Simulation summary

When Bi replacing Sb (Bi_Sb) (site 2 of 4) in CdAl4Sb4S (space group Cm, No. 8) (1/12 substitution) is calculated with GW (G₀W₀@r2SCAN), the calculated widest gap near the Fermi level is 1.336 eV and the calculated gap between filled and empty levels is 1.336 eV.